Simulation summary

HISS+SOC predicts that Nb2SSeTe2 in P3m1 (-0.5% biaxial strain in the (0001) plane) has a calculated bandgap of 0.00 eV.